Simulation summary

crystal & system & method & remark & A_iso(⁷⁵As) [MHz] & axial hyperfine interaction parameter b for ⁷⁵As (where A∥ = a + 2b) [MHz] \\
\hline
zincblende gallium arsenide & defect pair of antisite gallium on the arsenic sublattice and antisite gallium on the arsenic sublattice, charge -1, spin 1/2, about C1 symmetry, nucleus: As with 4 Ga at 2.45 to 2.49 Å, 4.14 Å from the atom with the most spin & HSE06 & sensitive to the k-mesh; the isotropic part lacks core polarization; in a test radical the isotropic part was over 25% off the all-electron value & 31.1 & 16.6 \\